With HSE06 ΔSCF on r2SCAN+rVV10 geometries, we obtain for an F atom (bonded to B) of intact adsorbed BF3 on F-terminated amorphous HfO$_2$ (6.7 F nm⁻²) (coverage 0.84 per nm²) (remark: not checked against measurements; one small patch, and a learned potential made the glass; the surface is metastable, as it has a lower form) a core-level F 1s binding-energy shift (relative to F bonded to B in gaseous BF3) of -3.06 eV.